Crystal & Space group & Case & Functional & Result \\
\hline
GaScY$_{2}$N$_{4}$ & P4mm & - & PET-OMAD-S (machine-learned potential) & lowest optical phonon at the zone centre (negative if imaginary) -214.1 cm⁻¹ \\
Ge$_{3}$As$_{4}$ & Fd$\bar{3}$m & - & GGA-PBE & lowest optical phonon at the zone centre (negative if imaginary) -32.35 cm⁻¹ \\
NaSi$_{2}$N$_{3}$ & Cmc2$_{1}$ & - & GGA-PBEsol & lowest optical phonon at the zone centre (negative if imaginary) 196.2 cm⁻¹; mean electronic relative permittivity 4.205; long-wavelength refractive index (mean over directions) 2.051 \\
Co$_{9}$Fe & P$\bar{6}$m2 & - & MEAM (force field) & lowest optical phonon at the zone centre (negative if imaginary) 45.01 cm⁻¹ \\
ZnCdSSe & R3m & +1% biaxial strain in (0001), no Poisson relaxation & GGA-PBEsol & lowest optical phonon at the zone centre (negative if imaginary) 47.26 cm⁻¹ \\
BiKGe$_{2}$P$_{4}$ & I$\bar{4}$ & - & PET-OMat-S (machine-learned potential) & lowest optical phonon at the zone centre (negative if imaginary) -39.84 cm⁻¹ \\
W$_{2}$Ta & Fmmm & (001) in-plane biaxial strain of +0.75% & EAM (force field) & lowest optical phonon at the zone centre (negative if imaginary) 87.60 cm⁻¹ \\
Sn$_{2}$ZrHfSe$_{8}$ & - & two-dimensional crystal, uniaxially strained in-plane by +1.2%, normal to a shortest lattice vector & GGA-PBEsol & lowest optical phonon at the zone centre (negative if imaginary) 20.91 cm⁻¹ \\
Cu$_{2}$AsCl & P3m1 & - & GGA-PBE & lowest optical phonon at the zone centre (negative if imaginary) 55.04 cm⁻¹ \\
Zn7Se2Te5 & R3m & - & PET-OMat-S (machine-learned potential) & lowest optical phonon at the zone centre (negative if imaginary) 22.42 cm⁻¹ \\
hcp ruthenium & P6$_{3}$/mmc & +3.38% shear deformation between [0001] and [1$\bar{1}$00] & MACE-MPA-0 (machine-learned potential) & lowest optical phonon at the zone centre (negative if imaginary) 170.2 cm⁻¹ \\
TiHfB$_{2}$ & R$\bar{3}$m & - & GGA-PBE & lowest optical phonon at the zone centre (negative if imaginary) 209.0 cm⁻¹ \\